Simulation summary

scandium dodecaboride (space group Fm$\bar{3}$m)
functional: PBEsol
electronic density of states near the Fermi level (within about 0.4 eV): 0.080 states/eV per atom